Computed values

A slab model of the (110) surface of Y₂NiIn (~7 Å thick, indexed on the ordered crystal's axes, outermost In replaced by Mg) was studied in GGA-PBEsol, where its workfunction equals 3.40 eV.
monoclinic TaW₂Mo₈(110) surface (C2/m) (t_film = 8.3 Å) was studied in EV93, where its workfunction equals 3.59 eV.
tetragonal ZnAl(100) surface (P4/nmm) (t_film = 4.2 Å) was studied in r²SCAN, where its workfunction equals 4.18 eV.
The (110) surface of MgY2Se3 (I4/mmm) (11.2 Å film) was studied in mBEEF, where its workfunction equals 2.84 eV.
A neutral S vacancy (next to 2 Sn and 1 Ti) in a sheet of TiSn2TaS8 (36-atom cell) was studied in rev-vdW-DF2, where its workfunction equals 5.90 eV.
Within HSE, tetragonal Hf₄CoBi₂(101) surface (I4/mcm) (t_film = 11.5 Å) is found to have a workfunction of 3.52 eV.
Within GGA-PBEsol, hexagonal Ca₂MgRh₃(101̄0) surface (P6₃/mmc) (t_film = 14.2 Å) is found to have a workfunction of 3.06 eV.
orthorhombic TaRh₂(001) surface (Cmcm) (t_film = 3.9 Å) was studied in HISS, where its workfunction equals 4.66 eV.
Within HSE12, the (001) surface of Pd8AuZn2 (C2/m) (17.8 Å film) is found to have a workfunction of 4.63 eV.
tetragonal Sr₂MgZnBi₄(100) surface (I4̄m2) (t_film = 9.1 Å) was studied in GGA-PBEsol, where its workfunction equals 3.71 eV.
Within HSE, hexagonal SrPtZn(112̄0) surface (P6̄m2) (t_film = 10.8 Å) is found to have a workfunction of 3.02 eV.
Within r²SCAN, the (10-10) surface of ZrRh3Zn2 (P-3m1) (11.3 Å film) is found to have a workfunction of 3.95 eV.